DFT results

According to r²SCAN, AuSn on SiGe(110) has a specific interfacial energy of 0.66 J/m^2.
According to r²SCAN+rVV10, the HfSi(001)/Nb3B2(100) interface has an interface separation energy of 3.69 J/m^2, a shortest interatomic distance across the interface of 2.08 angstrom and a V_CPD of 0.36 eV.
At the r²SCAN with HSE06's opening level, a-SiO2/largely crystalline HfO2 with a layer of (Tm,Po)Ox, Tm:Po = 75:25 (remark: a learned potential made the glass; 4f levels left out) shows a calculated energy gap of the slab of 4.046 eV.
At the a dielectric-dependent hybrid+SOC level, β-Al1.25Ga0.75O3/β-Al1.5In0.25Ga0.25O3 on β-Ga2O3(010) shows a conduction band step from the first layer to the second layer of -0.315 eV, a calculated bandgap of the first layer of 6.367 eV and a calculated bandgap of the second layer of 6.176 eV.
According to r²SCAN with HSE06 band edges, the SrSi/AlN(0001) interface (remark: this method failed its lab check) has an n-type Schottky barrier of 1.71 eV and a p-type Schottky barrier of 3.90 eV.
According to r²SCAN+rVV10, the Pt2Si3(10-10)/AgBr(100) interface (remark: this method failed a lab check: work of separation) has an interface separation energy of 1.10 J/m^2.
According to r²SCAN with HSE06 band edges, the Y/GaN(10-10) interface (remark: this method failed its lab check) has an n-type Schottky barrier of 0.44 eV and a p-type Schottky barrier of 2.71 eV.
At the r²SCAN+rVV10 with HSE06 band edges level, Pm-3m SrTiO3(110) on Fd-3m ZnAl2O4(110) shows a valence band step from the substrate to the film of 0.39 eV and a conduction band step from the substrate to the film of -2.31 eV.
According to r²SCAN+rVV10, Bi(0001) on ZrO2(101) (tetragonal zirconia structure) (remark: this method failed a lab check: a work of adhesion's change between two substrates) has a work of interfacial separation per unit area of 0.33 J/m^2, a work of adhesion (capped at twice the metal surface energy) of 0.33 J/m^2 and a Young's contact angle of 86 °.
At the r²SCAN+rVV10 level, the BeO(10-10)/RuO2(101) interface (remark: an idealized interface; this method failed its lab check) shows an inverse interfacial capacitance density in the optical limit of 0.3 m²/F and an extra SiO₂-equivalent thickness with electronic screening only of 0.1 angstrom.
According to r²SCAN+rVV10, the TaTe4(100)/BaZrO3(100) interface (remark: this method failed a lab check: work of separation) has an interface separation energy of 0.39 J/m^2.
According to r²SCAN with HSE06 band edges, the NiAs2/Si(111) interface (remark: this method failed its lab check) has an n-type Schottky barrier of 0.65 eV and a p-type Schottky barrier of 0.47 eV.